Computed values

We ran PBEsol on HSE06 geometries on Be on Ga's site next to F on O's site in β-Ga2O3 [C2/m] (charge +1, spin 1/2, on the Ga site with 4 O at a mean 1.84 Å and the O site with 3 Ga at a mean 1.91 Å, about C1 symmetry, nucleus: Ga with 4 O at 1.81 to 1.93 Å, 1.93 Å from the atom with the most spin) and found that its ⁶⁹Ga quadrupole coupling constant is 25.3 MHz and its N↑ − N↓ in the atom's Voronoi cell is -0.004 electrons.